{"compound": "RbLiGeF₆", "space_group": "#149", "method": "PET-MAD-S 1.6 (machine-learned potential)", "cell volume per atom [Å^3/atom]": 15.4}
{"compound": "Cd₂Hg₃STe₄", "space_group": "#8", "method": "PBEsol", "cell volume per atom [Å^3/atom]": 32.3}